Computed values

amorphous In-Zn mixed oxide with a molar In-to-Zn ratio of 5:1, O atom (bonded to 1 In and 2 Zn; 3.57 Å from the defect) at an O vacancy (charge +2; the missing O was bonded to 3 In and 1 Zn; nearest metals Zn at 2.1 Å, In at 2.4 Å, In at 2.5 Å, In at 2.6 Å and In at 3.1 Å); DFT-r2SCAN (remark: such values missed their lab check; a learned potential made the glass); C_Q(¹⁷O) -3.40 MHz; quadrupolar asymmetry 0.51
amorphous In-Ga mixed oxide with a molar In-to-Ga ratio of 1:5, O atom (neighbours Ga at 1.77 Å (which has 4 O), Ga at 1.82 Å (3 O); 2.96 Å from the defect) at an O vacancy (charge 0; the missing O was bonded to 3 Ga; nearest metals Ga at 1.5 Å, Ga at 1.5 Å, Ga at 3.4 Å, Ga at 3.7 Å and Ga at 3.7 Å); DFT-r2SCAN (remark: such values missed their lab check; a learned potential made the glass; includes a lasting rearrangement of the glass); C_Q(¹⁷O) -5.75 MHz; quadrupolar asymmetry 0.23
amorphous In-Ga mixed oxide with a molar In-to-Ga ratio of 1:1, O atom (bonded to 3 Ga; 2.60 Å from the defect) at interstitial H (charge -1; as a hydroxyl; nearest metals Ga at 2.3 Å, In at 2.6 Å, In at 2.7 Å, Ga at 2.7 Å and Ga at 2.7 Å); DFT-r2SCAN (remark: such values missed their lab check; a learned potential made the glass; metals trap two of the electrons, and in HSE06 such forms are almost never as stable as charge +1; includes a lasting rearrangement of the glass); C_Q(¹⁷O) 3.86 MHz; quadrupolar asymmetry 0.57
amorphous In-Ga mixed oxide with a molar In-to-Ga ratio of 2:1, O atom (bonded to 2 In and 1 Ga; 3.61 Å from the defect) at an O vacancy (charge 0; the missing O was bonded to 2 In and 2 Ga; nearest metals In at 1.8 Å, Ga at 1.8 Å, In at 2.1 Å, Ga at 2.3 Å and Ga at 3.7 Å); DFT-r2SCAN (remark: such values missed their lab check; a learned potential made the glass); C_Q(¹⁷O) 4.73 MHz; quadrupolar asymmetry 0.57